the gas-phase ion-pair formation e⁻ + SbH(tBu)2 → SbH(tBu)⁻ + tBu⁺ + e⁻ / ωB97M-V//ωB97X-D3(BJ) (remark: not checked against measurements) / thermochemical onset at 0 K: 7.42 eV